With r²SCAN+rVV10, we obtain for WOCl4 adsorbed on bare W(110) surface (cell footprint 1.13 nm²) (remark: the adsorbed molecule has a nearly broken bond) a change in the cell's dipole moment on adsorption (positive if its positive end points outward) of -0.18 e Å, a change in work function on adsorption of 0.28 eV, a zero-point correction to the adsorption energy of 0.00 eV and a harmonic entropy of adsorption (250 °C, 1 bar) of -197 J/(mol K).
Calculations on tetrakis(dimethylamido)zirconium adsorbed on a-Al2O3 with a surface OH coverage of 7.2 per nm² (cell footprint 1.11 nm²) with r²SCAN+rVV10 (remark: crowded by its periodic images; includes a surface proton's move; one patch of a glass that a learned potential made; the slab has a lower form) yield a change in the cell's dipole moment on adsorption (positive if its positive end points outward) of 0.12 e Å, a zero-point correction to the adsorption energy of 0.21 eV and a harmonic entropy of adsorption (250 °C, 1 bar) of -305 J/(mol K).
With r²SCAN+rVV10, we obtain for H2 adsorbed on a-Si3N4 (4.3 NH2/nm², 4.3 NH/nm²) after the reaction N-H* + WF6 → N-WF5* + HF (cell footprint 1.16 nm²) (remark: one patch of a glass that a learned potential made; the precursor's own reaction is doubtful; the slab has a lower form) a change in the cell's dipole moment on adsorption (positive if its positive end points outward) of 0.01 e Å, a zero-point correction to the adsorption energy of 0.05 eV and a harmonic entropy of adsorption (250 °C, 1 bar) of -75 J/(mol K).
With r²SCAN+rVV10, we obtain for aniline adsorbed on H/4H-SiC(0001) (one H on every first-layer Si) (cell footprint 0.98 nm²) (remark: on the hexagonally stacked one of this polytype's two terraces) a change in the cell's dipole moment on adsorption (positive if its positive end points outward) of -0.12 e Å, a zero-point correction to the adsorption energy of 0.02 eV and a harmonic entropy of adsorption (250 °C, 1 bar) of -157 J/(mol K).